Calculated properties

| formula | system | theory | remark | result |
|---|---|---|---|---|
| gaseous P(CH3)3 | - | PBE0-D3(BJ) | - | C-H interatomic distance 1.09 angstrom; P-C interatomic distance 1.84 angstrom |
| (2×2) phase of fcc-site O on Ir(111) at 1/4 ML coverage | F atom (in F2S; bonded to S; one of 2 alike) of reacted SF4 (split into F2OS (with O from the slab, on Ir) and 2 × F (on Ir)), coverage 0.98 per nm² | r2SCAN on r2SCAN+rVV10 geometries | other products may be lower | F Bader charge (ground state) -0.68 e; Bader charge of F with the core hole (hole charge included) 0.00 e; change in adsorbate Bader electron population from the ground state to the core-hole state (overestimates electron transfer) 0.64; full span of initial-state F 1s XPS shifts within the set of like atoms (highest − lowest) 0.05 eV |
| pristine InP (110) facet | C atom (bonded to 2 O and C) of intact adsorbed acetic acid, coverage 0.68 per nm² | PBEsol ΔSCF on r2SCAN+rVV10 geometries | its lab check passed, but had no case like this; less sure, as electrons probably drifted into a level that the hole pulls down | BE(C 1s) relative to E_vac of the surface prior to adsorption (single-line experimental calibration) 293.41 eV |
| fluorosilicate glass (SiOF) with 7% F (modelled as Si36F8O68) | reaction Si-O + NH3 → Si-NH2 + H-O of one molecule with one Si-O bond, at one 1.62 Å bond picked as typical, with the attacked Si bonded to 4 O, and the leaving O to 2 Si at an angle of 150° to the bond | PBE0-D3(BJ) on r2SCAN+rVV10 geometries | the glass is a bond-switching model | calculated E_g(Γ) before the molecule arrives 8.47 eV; calculated band gap E_g of the simulation cell (Γ point, pre-reactive complex) 6.64 eV; calculated E_g (Γ point, TS) 7.13 eV; calculated Γ-point band gap of the product supercell 7.50 eV |